According to HSE06, a pair made of a F atom occupying an O lattice site and a La atom occupying a Zr lattice site in m-zirconia (charge +1, spin 1/2, on the O site with 3 Zr at a mean 2.09 Å, about C1 symmetry, nucleus: O with 2 Zr at 2.06 to 2.12 Å, 1 O at 2.10 Å and 1 La at 2.36 Å, with the most spin) (remark: a lower, rearranged state exists) has a ¹⁷O principal hyperfine coupling constant (smallest in magnitude) of 20.9 MHz, a ¹⁷O HFC principal value A_ii (second largest in magnitude) of 22.2 MHz, a ¹⁷O A-tensor eigenvalue of largest magnitude of -218 MHz and a core-polarisation term of the isotropic ¹⁷O HFCC of 68.9 MHz.

According to HSE06 on r²SCAN geometries, an H atom (neighbours In at 1.75 Å (which has 5 O), Ga at 1.81 Å (4 O); nearest O at 2.19 and 2.49 Å) at interstitial H (charge -1; as H on metal; nearest metals In at 1.7 Å, Ga at 1.8 Å, Ga at 2.5 Å, Zn at 3.1 Å and Ga at 3.4 Å) in amorphous phase of In-Ga-Zn-O with 1:2:1 cation stoichiometry (remark: such values missed their lab check, which had only other elements; a learned potential made the glass; usually not the lowest form at this charge; includes a lasting rearrangement of the glass) has a C_Q (e²qQ/h) of ²H of 0.064 MHz and an electric-field-gradient (EFG) asymmetry η of 0.47.

According to r2SCAN, an H atom (neighbours In at 1.76 Å (which has 5 O); nearest O at 2.68 and 2.83 Å) at interstitial H (charge -1; as H on metal; nearest metals In at 1.8 Å, Zn at 2.7 Å, In at 2.9 Å, In at 3.3 Å and Ga at 3.3 Å) in amorphous phase of In-Ga-Zn-O with 10:1:1 cation stoichiometry (remark: such values missed their lab check, which had only other elements; a learned potential made the glass; the structure isn't a minimum in HSE06; usually not the lowest form at this charge) has a C_Q (e²qQ/h) of ²H of 0.054 MHz and an electric-field-gradient (EFG) asymmetry η of 0.06.

According to PBEsol, the band of the antisymmetric deformation of CH3 bonded to Al (2 modes per cell) at the reacting site after the step O-H* + O-AlMe2* → (O)2AlMe* + CH4 (earlier: AlMe3 monomer binds at O-H and loses Me as CH4) on a-InGaZnO4 (6.9 OH/nm²) (cell area 1.2 nm²) (remark: such values missed their lab check in r2SCAN+rVV10; one small patch, and a learned potential made the glass; another conformer than in r2SCAN+rVV10; the product may have lower forms) has an intensity-weighted mean harmonic frequency of 1374 cm-1.

At the LDA level, Cr-doped wurtzite GaN with Cr on 8.33% of cation sites (no applied stress, one quasirandom Ga44Cr4N48 supercell, single-domain homogeneous reversal by way of the h-BN-type structure) (remark: not checked against measurements) shows a ferroelectric switching barrier of 411.0 meV per formula unit and a total energy change on polarization reversal with the dopant configuration frozen of 0.0 meV per formula unit.

At the HSE06 + transition-state theory with a kT/h prefactor level, an O vacancy near the interface of SiO2 on Si0.75Ge0.25(001) strained to Si (5.7 Å into the amorphous SiO2 from interface 1, total charge 0, reaction: Si-Si + HF → Si-F + H-Si) (remark: one path at one site in one model; an end point may not be fully relaxed; the reactants have a lower arrangement; not checked against measurements) shows a base-10 logarithm of the zero-point-corrected forward rate in s⁻¹ at 125 °C of -1.6 and a base-10 logarithm of the zero-point-corrected forward rate in s⁻¹ at 400 °C of 4.6.

At the PBE0-D3(BJ)/SMD//B3LYP-D4 level, F⁻-mediated splitting of WO2(OH)-OWO2OH (WO3 model cluster) at its W–O bond under aqueous conditions (with 1 additional explicit H₂O, etchant 1 mol/L, path beginning with the incoming ligand binding to the metal) (remark: this method missed its lab check; rough, as its top isn't a saddle; the metal has fewer neighbors than in many solids, so may react far more easily than its film; the metal may hold too few waters; with so few waters the barrier may be far off; ωB97M-V's barriers on metals are below measured ones; forms with a further bridge, which can be much lower, were left out) shows an effective activation Gibbs energy at 25 °C (maximum rise above the lowest preceding minimum, reactants included) of 34.4 kJ mol⁻¹ and a log10 of the Eyring rate constant per bond (s⁻¹) at 25 °C and 1 M etchant of 6.8.

At the r2SCAN level, a pair made of a B atom occupying an Al lattice site and a Si atom occupying an Al lattice site in wurtzite aluminum nitride in P6_3mc, #186 (charge -1, C1 symmetry, atom: the defect's B, with 3 N and 2 Al as neighbours) shows an on-site force constant along the stiffest axis (all other atoms fixed) of 19.4 eV/Å², an on-site force constant along the intermediate principal axis (all other atoms fixed) of 15.2 eV/Å² and a smallest eigenvalue of the on-site force-constant matrix with all other atoms held fixed of 13.7 eV/Å².

At the rev-vdW-DF2 level, the reaction Al(N(CH3)2)3* → Al(N(CH3)2)2* + N(CH3)2* on Al-terminated RuAl(100) precovered with 16.1 O per nm² (1.61 nm² cell) (remark: this method missed its lab check on clean surfaces' barriers; the surface itself rearranges; the layer rearranges into a lower form than its reference; counts from the reactant's rearranged layer; the top may be too high, as its layer is in a higher form than the reactant's; may include a further rebuilding of the surface; only an estimate, as no saddle converged) shows an activation energy from the adsorbed reactant of 1.65 eV.

At the PBEsol ΔSCF on r²SCAN geometries level, an O atom (bonded to 1 Al at 2.01 Å, 1 Ti at 2.03 Å and 2 Hf at 2.09 to 2.12 Å; 2.4 Å from the defect's centre; 1.5 Å into the monoclinic HfO2(001) from the electrode's outer plane) at interstitial H (1.8 Å into the monoclinic HfO2(001) from the electrode's outer plane) in a stack of Ti3AlC(001)/m-HfO2(001)/Ti3AlC(001) stack (remark: atoms' shifts narrowly missed their lab check; one small model of the interface; the stack's own moments are left out) shows an O 1s CLS vs. the same atom with the defect absent of 0.32 eV, an initial-state contribution to the O 1s core-level shift relative to the same atom without the defect of 0.27 eV and a screening part of the defect-induced O 1s core-level shift (same atom, with vs. without the defect) of 0.05 eV.

According to r²SCAN with HSE06 band edges + a polaron self-interaction correction, a Sc atom occupying a Zn lattice site in Zn7MgSe8 in F-43m, #216 (chemically ordered alloy, 4b site, 4 Se neighbors, mean bond length 2.47 Å) (remark: such peaks were too low in GaN; this method missed its lab check on levels) has a luminescence band maximum for radiative capture of a hole by the defect with charge 0 of 2.02 eV.

At the r²SCAN+rVV10 with HSE06 band edges level, a Si atom occupying a S lattice site in galena (lead sulfide) in Fm-3m, #225 (remark: this method missed its lab check on levels) shows a zero-phonon line for electron capture in charge state -1 of 0.65 eV, a relaxation energy E_rel (electron capture, initial charge -1) of 0.18 eV, an average vibrational quantum for electron capture by a centre of charge -1 of 15 meV, a Huang–Rhys factor (lower bound) for electron capture in the -1 charge state of 11.8, a classical ΔE_b for nonradiative electron capture at charge -1 of 0.30 eV and a free-to-bound emission linewidth at 300 K (electron capture in charge state -1) of 0.23 eV.

At the transition-state theory on RPBE with r²SCAN+rVV10's prefactor level, a single Co adatom at an A step (with a square microfacet) of Ag(111) (remark: the same calculation in r2SCAN+rVV10 missed its lab check on barriers; the prefactor is assumed, and may be tenfold off; only a scale, as the barrier is under 3 kT) shows a per-path rate constant for interlayer exchange down the step at 400 °C of 1.3e+11 s⁻¹.

At the PBEsol level, a random distribution of Nb on the W sublattice of tungsten in Im-3m, #229 (N_defects/N_sites = 12.0/100) shows a calculated density of 18.2 g cm⁻³ and a (V − V_perfect)/V_perfect at equal number of lattice sites (uncertainty ≥ 0.5 pp) of 1.4 %.

At the r2SCAN level, an isolated 1.07 nm thick (111) slab of AlSc in Pm-3m, #221 (11 atomic layers thick, Al-terminated top and bottom, current in the [10-1] direction at 300 K) (remark: not checked against measurements) shows a G_ball/W (ΔE_F = -0.2 eV) of 3.59 G₀/nm, a G_ball/W (ΔE_F = -0.1 eV) of 3.64 G₀/nm, a G_ball/W (ΔE_F = +0.1 eV) of 4.17 G₀/nm and a G_ball/W (ΔE_F = +0.2 eV) of 1.65 G₀/nm.

According to a mean-field microkinetic model on optB88-vdW//rev-vdW-DF2 (worse than guessing on published processes), AB-type Mo-on-Mo(110) thermal ALD (A = Mo(acac)3, B = HCOOH) (doses: 10 Pa for 2 s then 100 Pa for 10 s, with 5 s purges, acac: acetylacetonate) (remark: this model missed its lab check; the precursor already loosens a ligand as it lands; the model has no sink for the precursor's carbon, so any that stays limits growth; no sign that the precursor is stable; saturation is unsure, as dense layers rebuild the surface) has an atomic layer deposition window, upper temperature (scanned 50–400 °C) of 400 °C.